First-principles data

PbZrO3 (Amm2) / GW (G0W0 from HSE06) / theoretical bandgap 4.0 eV
Co8W2MoTa (P3m1) / r2SCAN meta-GGA / V/N 12 A^3/atom
C16H22Br6F2N2Sn (P-1) / SevenNet-l3i5+D3(BJ) (machine-learned potential) / polycrystalline shear modulus in the Voigt-Reuss-Hill approximation 4.36 GPa / Young's modulus E in the Hill approximation 11.76 GPa / ν_VRH 0.347
hexagonal WC (P-6m2) / DFT-LDA / theoretical bandgap 0.0 eV; vs observed: band gap 0 eV (a metal, no gap)
Cu5AgRu2 (P3m1), under uniaxial strain of -1.5% in the [0001] direction / DFT (PBEsol) / theoretical bandgap 0.0 eV
Mg2Co2Si (P4/mbm), on the lattice of Mg2Co2Ge / r2SCAN meta-GGA / mean density of states in a window of roughly ±0.2 eV centred on EF 0.711 states/eV per atom / polycrystalline shear modulus in the Voigt-Reuss-Hill approximation 58.62 GPa / Young's modulus E in the Hill approximation 146.2 GPa / elastic constant C11 178.6 GPa / elastic constant C12 96.45 GPa / elastic constant C13 40.97 GPa
Ta2Rh2In (I4/mmm) / DFT-LDA / theoretical bandgap 0.0 eV
BiAuAs (P213) / r2SCAN+SOC / formation energy 0.0 eV per atom